Simulation summary

| compound | case | theory | remark | result |
|---|---|---|---|---|
| a-O-Zr (33.3 at.% Zr, balance O) | vacancy on the zirconium site, site-averaged, E_F at the VBM, referenced to ω-Zr | r²SCAN | the same calculation in HSE06 failed its lab check; a learned potential made the glass | formation energy in charge state -2 15.37 eV; formation energy in charge state -3 16.83 eV; formation energy in charge state -4 17.95 eV |
| a-O-Hf (33.3 at.% Hf, balance O) | scandium incorporated on the hafnium site, site average, E_F = 0 at the VBM, chemical potentials from bulk hcp Sc and hcp Hf | r²SCAN | the same calculation in HSE06 failed its lab check; a learned potential made the glass | formation energy in charge state 0 2.22 eV; formation energy in charge state -1 2.62 eV |
| amorphous Sc2O3 | Y on Sc's site, mean over sites, Fermi level at the valence band's top, against hcp Y and hcp Sc | r²SCAN | the same calculation in HSE06 failed its lab check; a learned potential made the glass | formation energy in charge state +1 -0.06 eV; formation energy in charge state 0 0.16 eV; formation energy in charge state -1 4.19 eV |
| a-O-Ge (33.3 at.% Ge, balance O) | gallium incorporated on the germanium site, mean over defect sites, Fermi level at the valence band maximum, referenced to elemental Ge and alpha-phase Ga | r²SCAN | the same calculation in HSE06 failed its lab check; a learned potential made the glass; only 2 of 6 sites gave a value | formation energy in charge state -2 7.88 eV |
| a-O-Si (33.3 at.% Si, balance O) | rhodium incorporated on the silicon site, averaged over sites, Fermi level at the valence band maximum, referenced to fcc Rh and bulk elemental Si | r²SCAN | the same calculation in HSE06 failed its lab check; a learned potential made the glass | formation energy in charge state +1 8.43 eV; formation energy in charge state 0 9.32 eV; formation energy in charge state -1 12.22 eV; formation energy in charge state -2 17.36 eV |
| a-O-Y (40 at.% Y, balance O) | fluorine incorporated on the oxygen site, site mean, ε_F = ε_VBM, chemical potentials taken from the total energies of the F2 and O2 molecules | HSE | this method failed its lab check; a learned potential made the glass; the carrier often lies away from the defect | formation energy in charge state 0 0.62 eV; formation energy in charge state -1 5.32 eV |
| a-O-La-Al (20 at.% La and 20 at.% Al, balance O) | antisite aluminum on the lanthanum site, averaged over sites, Fermi level at the valence band maximum, referenced to fcc Al and double-hcp La | r²SCAN | the same calculation in HSE06 failed its lab check; a learned potential made the glass | formation energy in charge state +1 2.17 eV; formation energy in charge state 0 2.39 eV; formation energy in charge state -1 6.46 eV |
| amorphous Si3N4 | In on Si's site, mean over sites, Fermi level at the valence band's top, against tetragonal In and Si | r²SCAN | the same calculation in HSE06 failed its lab check in oxides; a learned potential made the glass | formation energy in charge state 0 4.56 eV; formation energy in charge state -1 4.87 eV; formation energy in charge state -2 7.52 eV; formation energy in charge state -3 10.32 eV |
| amorphous Ga2O3 | Ti on Ga's site, mean over sites, Fermi level at the valence band's top, against ω-Ti and α-Ga | r²SCAN | the same calculation in HSE06 failed its lab check; a learned potential made the glass; only 1 of 6 sites gave a value | formation energy in charge state -1 1.31 eV |
| a-Al-N (50 at.% N, balance Al) | fluorine in an interstitial position, site-averaged, E_F at the VBM, chemical potential referenced to molecular F2 | HSE | this method failed its lab check in oxides; a learned potential made the glass; the carrier often lies away from the defect | formation energy in charge state 0 -2.68 eV |
| a-O-Ti (33.3 at.% Ti, balance O) | fluorine incorporated on the oxygen site, site mean, ε_F = ε_VBM, chemical potentials taken from the total energies of the F2 and O2 molecules | HSE | this method failed its lab check; a learned potential made the glass | formation energy in charge state +1 -4.08 eV; formation energy in charge state 0 -0.49 eV |
| a-O-Sn (33.3 at.% Sn, balance O) | silicon incorporated on the tin site, mean over sites, Fermi level at the valence band's top, against Si and grey Sn | r²SCAN | the same calculation in HSE06 failed its lab check; a learned potential made the glass | formation energy in charge state +1 -2.58 eV; formation energy in charge state 0 -2.46 eV |